We ran r²SCAN-D4 on SiO2 zeolite TON with 11 bridging CF2 groups and found that its bulk modulus B (isotropic strain) is 47.8 GPa and its H2O binding energy is 43.3 kJ/mol.